{"compound": "aqueous cleavage of the Si-B bond of Si(OH)3-BH3⁻ (a cluster model of boron-doped silicon) by F⁻", "system": "3 further explicit waters, etchant at 1 mol/L, an alternative to the lowest path found, direct path with no adduct", "method": "PBE0-D3(BJ)/SMD//B3LYP-D4", "remark": "this method missed its lab check; continuum solvation is poor at so high a charge", "activation free energy at 25 °C (largest rise from the reactants or any earlier minimum) [kJ/mol]": 142.3}